Calculated properties

dissociation of adsorbed Al(C₂H₅)₂(CH₃) into adsorbed Al(C₂H₅)₂ and CH₃ on the Al-terminated Al₃Ta(110) surface by optB88-vdW//rev-vdW-DF2 (remark: this method puts whole depositions too far uphill) -> ΔE_rxn (species adsorbed separately) 0.13 eV
reaction Al(iPr-amd)Cl* → AlCl* + iPr-amd* on Al/Co-terminated CoAl(110), iPr-amd: N,N'-diisopropylacetamidinate by rev-vdW-DF2 (remark: this method puts whole depositions too far uphill; the program warned about an electronic state) -> ΔE_rxn (species adsorbed separately) 0.24 eV
non-crystalline SiCN hydrogenated to 39 at.% H (cell formula Si₃₆N₂₂C₂₈H₅₄), reaction Si-CH3 + H2O → Si-OH + CH4 of one molecule with one Si-CH3 bond, scissile bond of 1.87 Å chosen to give a low-energy transition structure, attacked Si center bearing 2 N and 2 C, departing C bearing 3 H and 1 Si, angled 109°, 110° and 114° from that bond by rev-vdW-DF2 on r2SCAN+rVV10 geometries (remark: the same calculation in r2SCAN+rVV10 missed its lab check on reaction energies; the glass is a bond-switching model) -> overall reaction energy from the separated molecule and glass to the reacted glass and gaseous by-product (negative if exothermic) -1.38 eV
reaction Zn(iPr-amd)(C2H5)* → Zn(C2H5)* + iPr-amd* on Cu(111), iPr-amd: N,N'-diisopropylacetamidinate by rev-vdW-DF2 (remark: this method puts whole depositions too far uphill) -> ΔE_rxn (species adsorbed separately) -0.21 eV
the reaction CH2CHCHCHO* → CH2CHCHCO* + H* on Ir(211) by rev-vdW-DF2 (remark: not checked against measurements) -> ΔE_rxn (species adsorbed separately) 0.02 eV
TiN (100), bare, reaction SiMe3(OMe) → C4H11OSi* + H* (by C-H scission, on the surface's metal atoms; SiMe3(OMe) = methoxytrimethylsilane), supercell area of 1.16 nm² by r2SCAN+rVV10 (remark: not checked against measurements) -> E(adsorbed products) − E(separated reactants) -0.73 eV
reaction Ru(Me-amd)2(CO)2* + O* → Ru(CH3NC(CH3)NCH2)(Me-amd)(CO)2* + OH* on Ru(10-11), Me-amd: N,N'-dimethylacetamidinate by RPBE//rev-vdW-DF2 (remark: this method puts whole depositions too far uphill) -> ΔE_rxn (species adsorbed separately) 0.35 eV
Me-amd* + H₂O* → HMe-amd* + OH* on the Rh(111) surface, HMe-amd: N,N'-dimethylacetamidine, Me-amd: N,N'-dimethylacetamidinate by r2SCAN+rVV10//rev-vdW-DF2 (remark: not checked against measurements; the slab's lower magnetic state isn't used) -> ΔE_rxn (species adsorbed separately) -0.10 eV
reaction NiCl2* + SiI3* → NiCl* + SiClI3* on Ni-terminated δ-Ni2Si(100) (axes b < a < c) by RPBE//rev-vdW-DF2 (remark: this method puts whole depositions too far uphill) -> ΔE_rxn (species adsorbed separately) 1.16 eV
Br-transfer step from adsorbed BH₂Br to the W(110) surface, BH₂Br* → BH₂* + Br* by optB88-vdW//rev-vdW-DF2 (remark: not checked against measurements) -> ΔE_rxn (species adsorbed separately) -0.91 eV
CH₂CH* → CH₂* + CH* on Co/Si-terminated CoSi(100) by optB88-vdW//rev-vdW-DF2 (remark: not checked against measurements) -> ΔE_rxn (species adsorbed separately) 0.69 eV
amorphous SiO₂ with 4.1 OH/nm², reaction [C5H9O2]* + HfCp(NMe2)3 → NMe2* + [C5H9O2]Hf(C5H5)(NMe2)2 (HfCp(NMe2)3 = (cyclopentadienyl)tris(dimethylamido)hafnium) at a full inhibitor layer of pivalic acid (bound by tBuCOOH + OH* → C5H9O2* + H2O; 2.8 per nm²), less one molecule per cell,, supercell area of 1.45 nm² by HSE06-D3(BJ)//r2SCAN+rVV10 (remark: not checked against measurements; one patch of a glass that a learned potential made; the slab has a lower form) -> E(adsorbed products) − E(separated reactants) -1.64 eV, ΔEr for non-interacting reactants going to non-interacting products -0.53 eV
amorphous HfO₂ with 6.7 OH/nm², reaction [C4H9S]* + HfCp2Cl2 → Cl* + [C4H9S]Hf(C5H5)2Cl (HfCp2Cl2 = dichlorobis(cyclopentadienyl)hafnium) at a full inhibitor layer of butanethiol (bound by BuSH + OH* → C4H9S* + H2O; 3.3 per nm²), supercell area of 1.19 nm² by r2SCAN+rVV10 (remark: not checked against measurements; one patch of a glass that a learned potential made) -> E(adsorbed products) − E(separated reactants) -0.31 eV
β-phase Si₃N₄(0001) with surface group densities of 6.0 nm⁻² (NH₂) and 6.0 nm⁻² (NH), reaction N-H* + HfI4 → N-HfI3* + HI (first ligand exchange), surface supercell of 1.50 nm² by rev-vdW-DF2//r2SCAN+rVV10 (remark: not checked against measurements) -> energy change on going from the separated reactants to the separated products -0.14 eV, reaction energy for the lowest-energy site found, between separated reactants and separated products -0.83 eV, E(adsorbed products) − E(separated reactants), before desorption -0.77 eV, desorption energy E_des (gaseous product) 0.64 eV
the reaction Al(CH3CH(CH2)CH3)3* + TiI4* → Al(CH3CH(CH2)CH3)3I* + TiI3* on Al-terminated γ-TiAl(110) by RPBE//rev-vdW-DF2 (remark: this method puts whole depositions too far uphill; may include the slab's own magnetism; an adsorbed state has a lower form, perhaps behind a barrier) -> ΔE_rxn (species adsorbed separately) -1.39 eV
dissociation of adsorbed NiI into adsorbed Ni and I on Si-terminated NiSi₂(111) by rev-vdW-DF2 (remark: this method puts whole depositions too far uphill) -> ΔE_rxn (species adsorbed separately) 0.06 eV